DFT results

LDA predicts that Pd₃Sb₄ (C2/m) (at 7.5 GPa) has an electronic DOS in a window of about ±0.2 eV centered on the Fermi energy of 0.410 states/eV per atom.
GGA-PBEsol predicts that Ba2UCrO6 (P4/mmm) (P4/mmm order with 33% unlike pairs) has a largest on-site spin moment of 2.716 μ_B and a configurational energy (Fm-3m ordering taken as zero) of 83.85 meV atom⁻¹.